Crystal & Space group & Theory & Theoretical band-gap energy [eV] \\
\hline
Mn$_{2}$FeOsSi$_{8}$ & I4/mmm, no. 139 & r²SCAN & 0.00 \\